compound & symmetry & case & functional & remark & result \\
\hline
SrGe$_2$ & No. 191 & - & PET-OMAD-S (machine-learned potential) & - & formation energy -0.5 eV per atom \\
HfTiZr2N4 & Pmm2 & 1 + 1 superlattice & LDA (VWN) & - & density of electronic states g(E) within roughly 0.4 eV on either side of the Fermi level 0.293 states/eV per atom \\
Mg3Sn3S4Se2 & P2/m & 1 + 1 superlattice & PBE & - & formation energy -0.8 eV per atom \\
LiSbSe$_2$ & No. 59 & - & MACE-MPA-0 (machine-learned potential) & - & cell volume per atom 24 Å^3/atom \\
ordered In$_{0.5}$Ga$_{0.5}$S & - & two-dimensional crystal, parallel bilayer, S-on-S stacking & LDA & doubtful & E$_{vac}$ − E$_{VBM}$ 6.5 eV \\
CuAu-ordered GaSb$_{0.5}$As$_{0.5}$ & No. 115 & (1+1) SL & PBEsol & doubtful & Debye characteristic temperature from elastic data 272.8 K \\
ordered MgS$_{0.25}$Se$_{0.5}$Te$_{0.25}$ & No. 121 & - & PBE & - & formation energy -1.2 eV per atom \\
InGaPBi & No. 156 & - & PET-MAD-S 1.6 (machine-learned potential) & - & compression modulus 45 GPa \\
CuPt-ordered In$_{0.5}$Ga$_{0.5}$Sb & - & - & PET-OMAD-S (machine-learned potential) & - & cell volume per atom 32 Å^3/atom \\
LaGe$_2$ & No. 191 & - & PBEsol & - & formation energy -0.7 eV per atom \\
MnBi$_2$Te$_4$ & - & two-dimensional crystal, bilayer, one layer rotated by 180°, Te directly above Te & PBE+rVV10L+U & - & magnetic moment per atom 0.7 Bohr magnetons per atom \\
WSSe & - & sheet, two layers, parallel, S over a hollow & PBE+D3(BJ) & - & binding energy per unit area between the two layers 0.534 J/m^2 \\
ordered MnCoSb$_{0.5}$As$_{0.5}$ & No. 115 & (1+1) SL & PBE & - & cell volume per atom 15 Å^3/atom \\
ordered CsSnI$_{0.5}$Br$_2$Cl$_{0.5}$ & No. 123 & (1+1) SL & r2SCAN & - & formation energy -1.4 eV per atom \\
Y2TlInO2Se2 & Pmm2 & 1 + 1 superlattice & PBEsol & doubtful: the gap is so narrow that the bands may be inverted & harmonic average of the effective mass of holes over crystal directions 1.089 mₑ \\
ordered Mg$_{0.25}$Cd$_{0.25}$Zn$_{0.5}$O & No. 156 & (1+1) SL & SevenNet-0 (machine-learned potential) & - & single-crystal elastic constant C44 25.57 GPa; VRH Poisson's ratio 0.373; longitudinal sound velocity v$_l$ (polycrystalline) 5.518 km/s; transverse sound velocity v$_t$ of the polycrystalline aggregate 2.486 km/s; Debye characteristic temperature from elastic data 351.1 K \\